## Ga2HfTa3 in Fmm2
DFT (r2SCAN) results
net magnetic moment μ: 0.00 μB per atom

## Hg2O7Sb2 pyrochlore
r²SCAN+rVV10 results
net magnetic moment μ: 0.00 μB per atom

## Sr2SiSe4 in P21/c
r²SCAN+rVV10 results
net magnetic moment μ: 0.00 μB per atom

## GdGa6 in P4/nbm
DFT (r2SCAN) results
net magnetic moment μ: 0.00 μB per atom

## Mg4N4Zr in P-1
DFT (r2SCAN) results
net magnetic moment μ: 0.00 μB per atom

## I4LaRb in C2/c
r²SCAN+rVV10 results
net magnetic moment μ: 0.00 μB per atom

## BiSc3Te2 in R-3m
DFT (r2SCAN) results
net magnetic moment μ: 0.00 μB per atom

## C14 Mg2Y
DFT (r2SCAN) results
net magnetic moment μ: 0.00 μB per atom